Calculated properties

DFT-r2SCAN predicts that an O atom (bonded to 3 In and 1 Ga; 2.87 Å from the defect) at interstitial H (charge -1; as a hydroxyl; nearest metals Ga at 2.2 Å, In at 2.6 Å, In at 2.6 Å, Zn at 2.9 Å and In at 3.4 Å) in non-crystalline InGaZnO4 formed by cooling at 270 kelvin per picosecond (remark: not checked against measurements; a learned potential made the glass; it may ionize in a larger cell; metals trap two of the electrons, and in HSE06 such forms are almost never as stable as charge +1; without the cell's charged background, about 0.2 eV higher per unit of positive charge; with the core hole its sign may differ) has an initial-state O 1s binding-energy shift (relative to its element's mean in the defect-free film) of 0.20 eV and an initial-state O 1s binding-energy shift (relative to the same atom without the defect) of -0.01 eV. DFT-r2SCAN gives an O atom (bonded to 1 In, 2 Ga and 1 Zn; 3.41 Å from the defect) at interstitial H (charge -1; as a hydroxyl; nearest metals Zn at 2.5 Å, In at 2.6 Å, In at 2.6 Å, Zn at 2.9 Å and Ga at 3.0 Å) in amorphous In-Ga-Zn oxide (In:Ga:Zn = 2:2:1) (remark: not checked against measurements; a learned potential made the glass; metals trap two of the electrons, and in HSE06 such forms are almost never as stable as charge +1; includes a lasting rearrangement of the glass; without the cell's charged background, about 0.2 eV higher per unit of positive charge; with the core hole its sign may differ) an initial-state O 1s binding-energy shift (relative to its element's mean in the defect-free film) of 0.36 eV and an initial-state O 1s binding-energy shift (relative to the same atom without the defect) of -0.20 eV. DFT-r2SCAN gives an O atom (of a hydroxyl; neighbours Ga at 1.93 Å (which has 5 O), In at 2.08 Å (6 O); H at 0.979 Å; 0.98 Å from the defect) at interstitial H (charge -1; as a hydroxyl; nearest metals Ga at 2.4 Å, In at 2.7 Å, In at 2.9 Å, Zn at 2.9 Å and In at 3.1 Å) in amorphous multicomponent oxide with In, Ga and Zn cations in a mole ratio of 2:1:1 (remark: not checked against measurements; a learned potential made the glass; the structure isn't a minimum in HSE06; it may ionize in a larger cell; metals trap two of the electrons, and in HSE06 such forms are almost never as stable as charge +1; includes a lasting rearrangement of the glass; without the cell's charged background, about 0.2 eV higher per unit of positive charge; with the core hole its sign may differ) an initial-state O 1s binding-energy shift (relative to its element's mean in the defect-free film) of 0.22 eV and an initial-state O 1s binding-energy shift (relative to the same atom without the defect) of 0.75 eV. DFT-r2SCAN predicts that an O atom (bonded to 1 In and 3 Zn; 3.06 Å from the defect) at interstitial H (charge -1; as a hydroxyl; nearest metals Zn at 2.5 Å, Zn at 2.6 Å, Zn at 2.7 Å, Ga at 2.8 Å and Ga at 2.8 Å) in amorphous multicomponent oxide with In, Ga and Zn cations in a mole ratio of 1:3:6 (remark: not checked against measurements; a learned potential made the glass; metals trap two of the electrons, and in HSE06 such forms are almost never as stable as charge +1; without the cell's charged background, about 0.2 eV higher per unit of positive charge; with the core hole its sign may differ) has an initial-state O 1s binding-energy shift (relative to its element's mean in the defect-free film) of -0.07 eV and an initial-state O 1s binding-energy shift (relative to the same atom without the defect) of 0.10 eV. DFT-r2SCAN gives an O atom (bonded to 1 In and 3 Zn; 2.99 Å from the defect) at interstitial H (charge +1; as a hydroxyl; nearest metals In at 2.5 Å, Zn at 2.5 Å, Zn at 2.5 Å, Zn at 2.7 Å and In at 2.8 Å) in amorphous multicomponent oxide with In, Ga and Zn cations in a mole ratio of 1:1:4 (remark: not checked against measurements; a learned potential made the glass; includes a lasting rearrangement of the glass; without the cell's charged background, about 0.2 eV higher per unit of positive charge; with the core hole its sign may differ) an initial-state O 1s binding-energy shift (relative to its element's mean in the defect-free film) of -0.06 eV and an initial-state O 1s binding-energy shift (relative to the same atom without the defect) of -0.04 eV.